formula & symmetry & functional & oxygen K-edge XANES linear dichroic signal [Mb] & E_CBM − E_peak for the first O K-edge XANES peak (BSE) [eV] \\
\hline
zircon-type scandium vanadate & I4₁/amd, tetragonal & BSE on r2SCAN & 1.44 & 1.7 \\